Simulation summary

| compound | space group | case | theory | PBEsol energy relative to the mixture of competing phases [meV/atom] |
|---|---|---|---|---|
| orthorhombic Au1 Pd1 Sn8 | C222 | compare: mixture | PBEsol against the same mixture | -33 |
| double perovskite barium yttrium tantalate | Fm-3m | compare: mixture | PBEsol against the same mixture | -70 |